Computed values

compound	symmetry	case	method	remark	formation energy [eV]
Li4Nb3Mn3Te2O16	Cm	neutral lithium vacancy (site 1 of 4), supercell size: 28 atoms, reference: pure elements	DFT (r2SCAN)	not the ground state	2.31